DFT results

Formula & Symmetry & System & Functional & Remark & Result \\
\hline
Li2W2O7 (lithium ditungstate) & P-1 & - & HSE06 & - & lattice thermal conductivity in its best direction at 300 K by the Boltzmann equation in HSE06 5.98 W/(m K) \\
Y12Ni6Pb(100) & Im-3 & - & r2SCAN & - & work function 3.11 eV \\
Ca2MnO4 (dicalcium manganate) & I4/mmm & (110)-oriented surface & r2SCAN & - & surface energy 1.20 J/m2 \\
Rb2PaF7 & C2/c & - & r2SCAN+rVV10 & - & calculated least direct gap 4.69 eV \\
CaAl2O4 (calcium monoaluminate) & P21/m & - & Boltzmann equation in the hybrid HSE06 & - & share of the lattice thermal conductivity that is tunnelling between modes at 300 K by the Boltzmann equation in HSE06 3.62 %; ratio of the best direction's lattice thermal conductivity to the worst's at 300 K by the Boltzmann equation in HSE06 1.81; lattice thermal conductivity in HSE06 at 300 K in the worst direction 11.57 W/(m K); mean width of the phonons, as a share of their frequency, at 300 K by the Boltzmann equation in HSE06 1.10 %; mean lattice thermal conductivity at 300 K by the Boltzmann equation in HSE06 15.97 W/(m K) \\
Ba3Mn2O8 (barium hypomanganate) & R-3m & gap: own, wavelength: 589, thickness: 500 & r2SCAN+U with independent particles and r2SCAN+U's gap & - & spread of the onset of absorption between polarisations 0.08 eV; absorption coefficient at 589 nm 0.00 per μm; limiting solar efficiency of a film 500 nm thick 17.4 %; electronic permittivity by independent particles 4.63 \\
NOF (nitrosyl fluoride) & P21/m & - & BSE on r2SCAN & - & linear dichroism of the O K edge 14.20 Mb; depth of the O K edge's first peak under the conduction band by the Bethe-Salpeter equation 6.9 eV \\
NaY(SeO3)2 & Pna21 & - & r2SCAN & - & energy of formation -1.91 eV/atom \\
Ca8Fe5Al3O20 & Pm & - & r2SCAN+U & - & bulk modulus 140 GPa \\
Mg3SnO & Pm-3m & - & r2SCAN & - & volume 16.4 Å³/atom \\
Sr4GaSn3 & Pmm2 & - & r2SCAN+rVV10 & - & shear modulus 26 GPa; Young's modulus 64 GPa \\
Zn2SnGeP4 & I-4 & - & Boltzmann equation in the hybrid HSE06 & - & share of the lattice thermal conductivity that is tunnelling between modes at 300 K by the Boltzmann equation in HSE06 0.00 %; ratio of the best direction's lattice thermal conductivity to the worst's at 300 K by the Boltzmann equation in HSE06 1.00; lattice thermal conductivity in its worst direction at 300 K by the Boltzmann equation in HSE06 32.75 W/(m K); mean width of the phonons, as a share of their frequency, at 300 K by the Boltzmann equation in HSE06 0.60 %; mean lattice thermal conductivity in HSE06 at 300 K 32.8 W/(m K) \\
CsSm2CuS4 & Cmcm & - & r2SCAN+rVV10 & 4f levels left out & calculated band gap 1.09 eV \\
Cu6MnTaSe8 & F-43m & - & r2SCAN & - & energy of formation -0.48 eV/atom \\
Rb2CoF4 & I4/mmm & - & r2SCAN & - & largest atomic moment 2.59 μB; magnetisation 0.00 T; lead of parallel spins over the best other order -50 meV per magnetic atom \\
Ni7Sn8(10-1) & P2/m & no spin & r2SCAN & - & work function 4.32 eV \\
Ba(BF4)F(010) & Pmn21 & - & r2SCAN & - & surface energy 0.26 J/m2 \\
TaI2Cl2 & Immm & - & strained cells' stresses (r2SCAN+rVV10) & - & longitudinal modulus, as AMSET was given it 35 GPa \\
ordered ZrGe0.25Si0.75 & P21/m & - & fully quasi-harmonic phonons in HSE06 (with r2SCAN's k-mesh correction) & - & mean linear thermal expansion at 300 K in the full quasi-harmonic approximation by HSE06 7.7 10⁻⁶/K \\
ScPt2 & I41/amd & - & r2SCAN & - & net moment 0.00 μB/atom \\
Al2SiTe & I-42d & - & r2SCANh & - & calculated least direct gap 1.70 eV; density 3.31 g/cm³; energy above competing phases 33 meV/atom \\
Hf3C2O(010) & Immm & - & r2SCAN & - & work function 2.47 eV \\
ZrCoP & Pnma & - & r2SCAN+rVV10 & - & volume 13.7 Å³/atom \\
NbVW2 & Immm & - & r2SCAN & - & shear modulus 70 GPa; Young's modulus 192 GPa \\
Ga3AlBi4 & P-43m & - & r2SCAN & without scattering by electrons; metallic, and in good metals electrons carry most of the heat; the lattice part leaves out scattering by electrons, so may be too high & lattice thermal conductivity along a at 300 K by the Boltzmann equation in r2SCAN 18.49 W/(m K); lattice thermal conductivity along b at 300 K by the Boltzmann equation in r2SCAN 18.49 W/(m K); lattice thermal conductivity along c at 300 K by the Boltzmann equation in r2SCAN 18.49 W/(m K); mean lattice thermal conductivity with one isotope of each element at 300 K by the Boltzmann equation in r2SCAN 18.56 W/(m K); lattice thermal conductivity in its best direction at 300 K by the Boltzmann equation in r2SCAN 18.49 W/(m K) \\
Ti3GeO8 & Amm2 & - & r2SCAN, for one domain at 0 K & - & size of the longitudinal piezoelectric coefficient d along c 16.4 pC/N \\
Mg3WO6 & R-3 & - & r2SCAN+rVV10 & - & density 5.44 g/cm³; energy above competing phases 39 meV/atom; cohesive energy 5.88 eV/atom \\
AgOCN (silver(I) cyanate) & P21/m & - & optB86b-vdW & - & net moment 0.00 μB/atom \\
CaCuCd2(112) & Cmcm & - & r2SCAN & - & work function 3.61 eV \\
Sc2CoAl4Si2 & I4/mmm & - & anisotropic Eliashberg theory in r2SCAN & - & superconducting temperature by anisotropic Eliashberg theory in r2SCAN, with any correction for spin-orbit coupling 0.0 K \\
Ti3TcRh2 & P4/mmm & - & r2SCAN & - & volume 14.7 Å³/atom \\
AgZn2GaTe4 & Cm & - & G0W0@r2SCAN (with r2SCAN's spin-orbit coupling added) & - & calculated least direct gap by G0W0 with spin-orbit coupling 0.54 eV; calculated excess of the least direct gap over the band gap by G0W0 with spin-orbit coupling 0.00 eV \\